Simulation summary

NH2- and H-passivated Si(100)-2×1 (one of each per dimer, NH2 lining one side of the row and H the other), O atom (in C5H2F6O2; bonded to H and C; accepting an H bond from N, donating an H bond to O) of reacted hexafluoroacetylacetone (enol) (inserted into a surface Si-Si bond), adsorbate coverage of 0.85 per nm² by PBEsol ΔSCF on r2SCAN+rVV10 geometries (remark: its lab check passed, but had no case like this; other products may be lower) -> O 1s binding energy (referenced to the vacuum level of the adsorbate-free surface, calibrated to one measured line) 537.86 eV
HfO2(001) (monoclinic, clean surface), O atom (bonded to C and Si, and to Hf of the surface) of intact adsorbed Si(OEt)4, adsorbate coverage of 0.95 per nm² by HSE06 ΔSCF on r2SCAN+rVV10 geometries (remark: its lab check passed, but had no case like this; the surface is metastable, as it has a lower form; partly dissociated, with a bond stretched by over 18%; at best metastable, as a reacted form is lower) -> O 1s binding energy (referenced to the vacuum level of the adsorbate-free surface, calibrated to one measured line) 537.99 eV, oxygen 1s core-electron binding energy shift (ΔCEBE) from the same level in the substrate 1.95 eV
α-SiO2(0001) (quartz) with 9.7 geminal Si–OH groups per nm², surface O atom (bonded to H and Si, and to Si of the adsorbate; donating an H bond to O; 0.1 Å below the adsorbate-free surface's top heavy atom) beside intact adsorbed SiH2, adsorbate coverage of 0.70 per nm² by r2SCAN ΔSCF on r2SCAN+rVV10 geometries (remark: its lab check passed, but had no case like this) -> O 1s binding energy (referenced to the vacuum level of the adsorbate-free surface, calibrated to one measured line) 539.10 eV, oxygen 1s core-electron binding energy shift (ΔCEBE) from the same level in the substrate 1.09 eV, O 1s CLS in the initial-state approximation, relative to the substrate peak 1.10 eV, ΔBE_final(O 1s) vs. substrate peak -0.01 eV
amorphous Si3N4 with 4.3 F and 4.3 NH per nm², O atom (in C2H3O2; bonded to C; accepting an H bond from N) of reacted acetic acid (split into C2H3O2 (on Si) and H (on N)), coverage 0.86 per nm² by PBEsol ΔSCF on r2SCAN+rVV10 geometries (remark: its lab check passed, but had no case like this; one small patch, and a learned potential made the glass; the surface is metastable, as it has a lower form; other products may be lower) -> O 1s binding energy (referenced to the vacuum level of the adsorbate-free surface, calibrated to one measured line) 537.12 eV
hydroxylated (0001) surface of α-Al2O3 with a bridging OH density of 15.3 nm⁻², surface O atom (bonded to H and 2 Al, and to W of the adsorbate; donating 2 H bonds to O; 0.2 Å above the adsorbate-free surface's top heavy atom) beside the adsorbed product of the step W(CO)6 → W(CO)5* + CO, adsorbate coverage of 0.73 per nm² by PBEsol ΔSCF on r2SCAN+rVV10 geometries (remark: its lab check passed, but had no case like this; the product may have lower forms) -> O 1s binding energy (referenced to the vacuum level of the adsorbate-free surface, calibrated to one measured line) 535.91 eV, oxygen 1s core-electron binding energy shift (ΔCEBE) from the same level in the substrate 1.57 eV
(2×2)-O/Ru(0001) (0.25 ML, hcp hollow), surface O atom (bonded to 3 Ru, and to Si of the adsorbate; 0.1 Å above the adsorbate-free surface's top heavy atom) beside intact adsorbed SiI4, adsorbate coverage of 0.99 per nm² by PBEsol ΔSCF on r2SCAN+rVV10 geometries (remark: its lab check passed, but had no case like this; at best metastable, as a reacted form is lower) -> O 1s core-level binding energy (CLBE, Fermi-level reference, aligned to one measured peak) 531.59 eV
bare θ-TaN(0001), ending in Ta, O atom (bonded to 3 Ta of the surface) of reacted acetic acid (split into C2H3O (on Ta), O (on Ta) and H (on Ta)), adsorbate coverage of 1.12 per nm² by RPBE ΔSCF on r2SCAN+rVV10 geometries (remark: its lab check passed, but had no case like this; the surface is metastable, as it has a lower form; other products may be lower) -> O 1s core-level binding energy (CLBE, Fermi-level reference, aligned to one measured peak) 530.56 eV
hydroxyl-covered monoclinic ZrO2(-111) with a bridging OH density of 4.5 × 10¹⁴ cm⁻², O atom (bonded to C, and to Zr of the surface; accepting an H bond from O) of intact adsorbed CF3COOH, adsorbate coverage of 0.75 per nm² by r2SCAN ΔSCF on r2SCAN+rVV10 geometries (remark: its lab check passed, but had no case like this; at best metastable, as a reacted form is lower; a bond of the surface opens) -> O 1s binding energy (referenced to the vacuum level of the adsorbate-free surface, calibrated to one measured line) 536.06 eV, oxygen 1s core-electron binding energy shift (ΔCEBE) from the same level in the substrate 1.40 eV, O 1s CLS in the initial-state approximation, relative to the substrate peak 0.40 eV, ΔBE_final(O 1s) vs. substrate peak 1.00 eV
hydroxyl-terminated wurtzite ZnO(0001) with bridging OH at a surface density of 5.6 nm⁻², surface O atom (bonded to H and 2 Zn; accepting an H bond from N; 0.4 Å above the adsorbate-free surface's top heavy atom) beside intact adsorbed HNMe2, adsorbate coverage of 0.92 per nm² by r2SCAN ΔSCF on r2SCAN+rVV10 geometries (remark: the slab has an unscreened polarization field; the slab's own field lowers the top's lines by roughly 0.2 eV against the substrate's; a bond of the surface opens) -> O 1s binding energy (referenced to the vacuum level of the adsorbate-free surface, calibrated to one measured line) 534.58 eV, oxygen 1s core-electron binding energy shift (ΔCEBE) from the same level in the substrate 1.30 eV, O 1s CLS in the initial-state approximation, relative to the substrate peak 0.26 eV
non-crystalline InGaZnO4 carrying 6.9 OH per nm² of surface, O atom (in C6H17HfN2O; bonded to H and Hf) of the adsorbed product of the step O-Hf(NEtMe)3* + H2O → O-Hf(NEtMe)2(OH)* + HNEtMe (earlier: Hf(NEtMe)4 binds at O-H and loses NEtMe as HNEtMe), adsorbate coverage of 0.86 per nm² by r2SCAN ΔSCF on r2SCAN+rVV10 geometries (remark: its lab check passed, but had no case like this; one small patch, and a learned potential made the glass; the surface is metastable, as it has a lower form; the product may have lower forms) -> O 1s binding energy (referenced to the vacuum level of the adsorbate-free surface, calibrated to one measured line) 535.91 eV, oxygen 1s core-electron binding energy shift (ΔCEBE) from the same level in the substrate 1.37 eV, O 1s CLS in the initial-state approximation, relative to the substrate peak -0.10 eV, ΔBE_final(O 1s) vs. substrate peak 1.47 eV
bare Cu2O(111), surface O atom (bonded to Cu, and to C and Ga of the adsorbate; 1.1 Å above the adsorbate-free surface's top heavy atom) beside reacted GaMe3 (split into C2H6Ga (on O) and CH3O (with O from the slab, with no bond to the surface)), coverage 0.81 per nm² by PBEsol ΔSCF on r2SCAN+rVV10 geometries (remark: its lab check passed, but had no case like this; another termination may be more stable; the surface is metastable, as it has a lower form; includes a rearrangement of the slab; other products may be lower) -> O 1s binding energy (referenced to the vacuum level of the adsorbate-free surface, calibrated to one measured line) 536.70 eV, oxygen 1s core-electron binding energy shift (ΔCEBE) from the same level in the substrate 0.69 eV
hydroxylated (0001) surface of hexagonal La2O3 with 10.0 OH groups per nm², surface O atom (bonded to 2 La, and to W of the adsorbate; 0.2 Å above the adsorbate-free surface's top heavy atom) beside the adsorbed product of the step O-H* + WF6 → O-WF5* + HF, adsorbate coverage of 0.83 per nm² by r2SCAN ΔSCF on r2SCAN+rVV10 geometries (remark: its lab check passed, but had no case like this; one of several forms of this termination; the surface is metastable, as it has a lower form; the product may have lower forms; a little less sure, as it converged slowly) -> O 1s binding energy (referenced to the vacuum level of the adsorbate-free surface, calibrated to one measured line) 533.91 eV
TaN(001)/monoclinic HfO2(001)/TaN(001), O atom (bonded to 2 Hf at 1.89 to 2.12 Å and 1 Ta at 2.22 Å; 3.1 Å from the defect's centre; 2.0 Å into the monoclinic HfO2(001) from the electrode's outer plane) at Cl on O's site (2.2 Å into the monoclinic HfO2(001) from the electrode's outer plane) in a stack by PBEsol ΔSCF on r2SCAN geometries (remark: atoms' shifts narrowly missed their lab check; one small model of the interface; the stack has a lower, rebuilt form; the oxide's binding energies are probably too high) -> O 1s XPS peak position in binding energy (EF = 0, calibrated to one measured peak) 531.74 eV